DFT results

According to DFT-PBE, the (001) surface of rock-salt TiN (Fm-3m) (4.2 Å film) has a work function of 2.55 eV. In the lab, TiN (Fm-3m) shows a work function of 3.74 eV (approximate value).
At the HSE06@PBE level, a sheet of InGaSe2 (P-3m1) (3 layers) (remark: doubtful) shows an electron affinity of 4.27 eV.